Simulation summary

wurtzite copper(I) chloride(11-20) (P6_3mc), 9.3 Å slab by PBE+D3(BJ) → VBM depth below vacuum 5.2 eV
BaS2 (barium disulfide) (Cmcm), (001) surface plane, 12.0 Å slab by PBEsol → VBM depth below vacuum 3.8 eV